Computed values

With PBEsol, we obtain for a (0 1 0)-oriented surface of ordered RuP0.5As0.5 (Pmc21) (slab thickness = 6.5 Å) an E_vac − EF of 4.07 eV.